## MnTi(SO4)3 [R3c]
r2SCAN+U shifted to the HSE06 gap results
direct absorption onset at α = 1 μm⁻¹: 2.87 eV
calculated absorption edge offset above Eg: 0.00 eV
direct absorption onset at α = 10 μm⁻¹: 2.93 eV
α_dir(589 nm): 0.00 per μm
ideal solar cell efficiency for a 0.5 μm thick absorber with direct absorption only: 3.9 %

## Sc3SbN2 [P63/mmc]
r²SCAN results
average Bader volume of Sc: 10.0 Å3
average Bader volume of Sb: 29.5 Å3
average Bader volume of N: 15.0 Å3

## La3Cu2Zn9 [Immm]
r²SCAN results
mean Bader charge on lanthanum atoms: 1.36 e
mean Bader charge on copper atoms: -0.37 e
mean Bader charge on zinc atoms: -0.37 e

## ZnCo3Fe8O16 [P-4m2]
r2SCAN+U shifted to the HSE06 gap results
n∞: 2.21
electronic part of the relative permittivity (εel): 4.87
refractive index n (λ = 589 nm): 2.33
long-wavelength birefringence: 0.000
589 nm birefringence: 0.000
direct absorption onset at α = 1 μm⁻¹: 2.87 eV

## ScMg2ZrAg2Au2 [P-4m2]
r²SCAN results
absorption cross section per unit volume of a small sphere in water from 400 to 700 nm: 26 μm²/μm³
absorption cross section per unit volume of a small sphere in water from 700 to 1350 nm: 7.1 μm²/μm³

## Y5Mg4Zn [P4/mmm]
r²SCAN results
real part of the dielectric function at 633 nm: -2.1
imaginary part of the dielectric constant at a wavelength of 633 nm: 17

## Sc4BiSbSe2 [P2/m]
r²SCAN results
abs(CQ) for Sb: 8.99 MHz
highest-frequency Sb NQR line: 2.63 MHz

## CaMg4 [I4/m]
r²SCAN results
Im ε_inter at ħω = 0.5 eV: 81
Im ε_inter at ħω = 0.75 eV: 95
Im ε_inter at ħω = 1 eV: 57
Im ε_inter at ħω = 1.25 eV: 35
Im ε_inter at ħω = 1.5 eV: 22
Im ε_inter at ħω = 2 eV: 9.5

## Cu6TiNbS8 [P-4m2]
r²SCAN results
S 3p-band center vs. EF (occupied states): -3.22 eV

## C5H5Br2N [Pca21]
r2SCAN+rVV10 shifted to the HSE06 gap results
a-axis refractive index at 589 nm: 1.81
n (E ∥ b, λ = 589 nm): 1.78
refractive index at 589 nm for light polarized along c: 2.12

## K2Co3AcF12 [R-3]
r2SCAN+U results
3p-projected electron count per K site in the occupied bands: 6.0
K 3p-band center vs. EF (occupied states): -11.85 eV
3d-projected electron count per Co site in the occupied bands: 6.9
Co 3d-band center vs. EF (occupied states): -3.59 eV
6d-projected electron count per Ac site in the occupied bands: 0.8
Ac 6d-band center vs. EF (occupied states): -4.39 eV

## BaPd12Ge6 [R-3m]
r²SCAN results
mean atomic volume: 17.4 Å³ per atom

## Pd(AsF6)2 [P-1]
r2SCAN+rVV10 results
4d-projected electron count per Pd site in the occupied bands: 8.2
centroid of the occupied Pd 4d PDOS (E_VBM = 0): -1.17 eV
4s-projected electron count per As site in the occupied bands: 0.6
centroid of the occupied As 4s PDOS (E_VBM = 0): -9.70 eV
4p-projected electron count per As site in the occupied bands: 0.9
centroid of the occupied As 4p PDOS (E_VBM = 0): -5.87 eV

## NaSm2US6 [R3]
r2SCAN+rVV10 shifted to the HSE06 gap results
n(E ⊥ c) at 589 nm: 2.44
refractive index at 589 nm for light polarized along c: 2.42

## Bi6WO12 [R-3]
r²SCAN results
DOS effective mass md* of the conduction band: 2.8 m_e
NC (300 K): 1.2e+20 cm^-3
gap to the next-higher conduction band: 0.17 eV
hole effective mass mh*: 1.2 m_e
density of states effective mass of holes: 2.4 m_e
effective valence band density of states (300 K): 9.3e+19 cm^-3

## RbYSe2 [P63/mmc]
r2SCAN+rVV10 results
zz component of the Rb electric-field-gradient tensor in its principal axis system: -5.97 ×10²¹ V/m²
asymmetry parameter of the electric field gradient at Rb: 0.00
abs(CQ) for Rb: 19.3 MHz
highest-frequency Rb NQR line: 9.63 MHz
zz component of the Y electric-field-gradient tensor in its principal axis system: 1.27 ×10²¹ V/m²
asymmetry parameter of the electric field gradient at Y: 0.00

## Ni9GaSn2 [P4/mmm]
r²SCAN results
mean Bader charge on nickel atoms: -0.18 e
mean Bader charge on gallium atoms: 0.44 e
mean Bader charge on tin atoms: 0.58 e

## RbFeS2 [C2/c]
r2SCAN+rVV10 results
4p-projected electron count per Rb site in the occupied bands: 6.0
centroid of the occupied Rb 4p PDOS (E_VBM = 0): -10.60 eV
3d-projected electron count per Fe site in the occupied bands: 6.3
centroid of the occupied Fe 3d PDOS (E_VBM = 0): -3.64 eV
3p-projected electron count per S site in the occupied bands: 4.9
centroid of the occupied S 3p PDOS (E_VBM = 0): -2.52 eV

## ZrFeZn2 [Cmcm]
r²SCAN results
electronic density of states at the Fermi level N(EF): 0.67 per eV per atom

## CsCoRhS3 [P21/m]
r²SCAN results
heat of formation: -0.79 eV/atom

## Ca3Ga4Ge2 [C2/m]
r²SCAN results
interband ε2 averaged over 800–2500 nm: 11

## CuAl2Cl8 (copper(II) chloroaluminate) [P21/c]
r2SCAN+rVV10 results
b-axis hole mass mh,b: 5.0 m_e
effective mass of holes at an angle of 5° to [10−1]: 25 m_e
hole eff. mass (22° from bc-plane normal): 42 m_e

## Cs2ThCl4F2 [C2/m]
r2SCAN+rVV10 results
closest Th–F contact distance: 2.15 Å
closest Th–Cl contact distance: 2.73 Å
closest Cs–F contact distance: 2.97 Å

## Mo12Ge3Si [Pmmm]
r²SCAN results
bulk resistivity times mean free path along the axis where the product is largest: 11.2 ×10⁻¹⁶ Ω m²